Q: What does r²SCAN give for GeLa$_{2}$Zn$_{2}$ (space group C2/m, no. 12)?
A: The field gradient Vzz (Ge) is -3.69 ×10²¹ V/m², the field gradient's asymmetry (Ge) is 0.89, the quadrupole coupling size (Ge) is 17.5 MHz and the highest NQR line (Ge) is 2.72 MHz.